formula  space group  case  theory  remark  result
LaPdGe2Sn  I4mm  -  DFT-HSE06  without LO-TO splitting  highest zone-center phonon 219 cm⁻¹
SrPbF6  R-3  -  SevenNet-l3i5 (machine-learned potential)  -  lowest optical phonon at the zone centre (negative if imaginary) 78.89 cm⁻¹
tetragonal MgBaGeSe4  No. 125  -  HLE16  -  calculated band gap 2.35 eV
InGaSe2  P3m1  +4.5% shear strain between [11-20] and [0001]  r²SCAN+D3(BJ)  without LO-TO splitting  highest zone-center phonon 271 cm⁻¹